Computed values

With r2SCAN meta-GGA, we obtain for a Cd-for-In substitution (Cd_In) in cubic InAs (No. 216) (charge state -1) (remark: the host's gap nearly or wholly closes in this functional) a stretching force constant between cadmium and each of its 4 nearest arsenic atoms of 4.2 eV/Å².